DFT results

| crystal | symmetry | functional | remark | calculated band gap [eV] |
|---|---|---|---|---|
| SrZn2GeP | I4mm | r2SCAN | - | 0.0 |
| VTeSe | P2/m | BEEF-vdW | doubtful: it relaxed to a cell whose proportions differ from the given one's by over 8% | 0.0 |
| KSr2SbO | P4/mmm, #123 | rSCAN | - | 0.9 |
| Ba3WO6 | C2/m | vdW-DF | - | 2.5 |